ScPOTeSe₂ [P1, triclinic], fixed AlPOTeSe₂ cell
functional: HSE06
theoretical minimum direct band gap: 1.815 eV

Sc2PO [R-3m]
functional: r2SCAN
electrical resistivity at 300 K: 35.4 uOhm cm

Mg₂Al₂Te₄Se [P3̄m1, trigonal], uniaxial strain ∥ [11̄00]: +0.5%
functional: PET-OMAD-S+D3(BJ) (machine-learned potential)
V/N: 26.7 Å^3/atom

HfPtPdZn [I4̄m2, tetragonal]
functional: HISS
theoretical energy band gap: 0.00 eV